NaAgGa2Se4 (I-42m, no. 121) / MACE-MPA-0 (machine-learned potential) / E_f -0.6 eV atom⁻¹
Co3RuNi4Si4 (P-1, no. 2) / HSE06 (remark: doubtful: it includes the strain energy of another functional's geometry) / E_f -0.3 eV atom⁻¹
Pd2Pt6Zr (Imm2, no. 44) / vdW-DF-cx (remark: doubtful: it includes the strain energy of another functional's geometry) / E_f -0.5 eV atom⁻¹
Pb4S2SeTe (P3m1, no. 156) / MACE-MPA-0 (machine-learned potential) / E_f -0.4 eV atom⁻¹
Mn2Cl2BrI (R3m, no. 160) / rev-vdW-DF2 / E_f -1.0 eV atom⁻¹
LaFeIrGa2 (I-4m2, no. 119) / PBEsol / E_f -0.5 eV atom⁻¹
TiW2Ga3 (Cmmm, no. 65) / PBEsol / E_f -0.1 eV atom⁻¹
Fe6GaGe (P-6m2, no. 187) / revTPSS (remark: doubtful: it includes the strain energy of another functional's geometry) / E_f -0.2 eV atom⁻¹
In3Se (Imm2, no. 44) / HSE06 / E_f -0.2 eV atom⁻¹
Al2B2P3As (P3m1, no. 156) / rSCAN / E_f -0.2 eV atom⁻¹
In4SSe3Te2 (R3m, no. 160) / rev-vdW-DF2 / E_f -0.4 eV atom⁻¹
CaAu4P2 (R-3m, no. 166) / r2SCAN / E_f -0.3 eV atom⁻¹
AuZn3 (Pmm2) / HSE06 (remark: doubtful: it includes the strain energy of another functional's geometry) / E_f -0.1 eV atom⁻¹ [experiment: AuZn3 (Pm-3n): formation enthalpy = -93.8 kJ/mol (298 K)]
AlBNSb (P3m1, no. 156) / r2SCAN (remark: doubtful: it includes the strain energy of another functional's geometry) / E_f 0.1 eV atom⁻¹
Au4Si (P4/nmm) / GAM (remark: doubtful: it includes the strain energy of another functional's geometry) / E_f 0.1 eV atom⁻¹
ScPd6Sn2 (P-62m, no. 189) / r2SCAN / E_f -0.6 eV atom⁻¹
V4N (Pm-3m, no. 221) / PBEsol / E_f -0.6 eV atom⁻¹
GaSF (Amm2, no. 38) / r²SCAN+D3(BJ) (remark: doubtful: it relaxed to a cell whose proportions differ from the given one's by over 8%) / E_f -1.5 eV atom⁻¹
PdPtSi2 (Pmc2_1, no. 26) / HSE06 / E_f -0.7 eV atom⁻¹
Sr6CSeCl6 (P4/mmm, no. 123) / PBEsol / E_f -1.8 eV atom⁻¹
Au7Ag (Fm-3m, no. 225) / PBEsol / E_f 0.0 eV atom⁻¹
Mg3Sn4GeO8 (Pm, no. 6) / r²SCAN+rVV10 / E_f -1.8 eV atom⁻¹
Cs2CdZnF6 (Fm-3m, no. 225) / r2SCAN / E_f -2.8 eV atom⁻¹
CeFe2Mg3 (P6/mmm, no. 191) / PBEsol (remark: doubtful) / E_f 0.4 eV atom⁻¹